Simulation summary

* trisilylamine adsorbed on a free sheet of graphene, coverage 0.77 per nm², intact: r2SCAN+rVV10 net Bader charge on the adsorbate 0.00 e, work function change on adsorption 0.11 eV
* F/AlN(0001) at θ = 0.75 F per surface Al, Cl atom (bonded to Al of the surface; accepting an H bond from F) of reacted HCl (split into Cl (on Al) and H (on F)), surface concentration Γ = 1.00 nm⁻²: HSE06 ΔSCF on r2SCAN+rVV10 geometries (remark: not checked against measurements; the slab has an unscreened polarization field; other products may be lower) core-level Cl 2p3/2 binding-energy shift (relative to Cl bonded to H in gaseous HCl) -1.71 eV